Computed values

formula & symmetry & system & functional & V/N [A^3/atom] \\
\hline
alpha-nitrogen & Pa$\bar{3}$, no. 205 & at 1.5 GPa & rev-vdW-DF2 & 17.1 \\
NiAl$_{4}$Sn & P4/mmm, no. 123 & - & HSE06 & 18.4 \\
RhCu$_{5}$ & P2/m, no. 10 & - & r2SCAN & 11.9 \\
In3Ga2Sb5 & Cm & - & HSE06 & 32.5 \\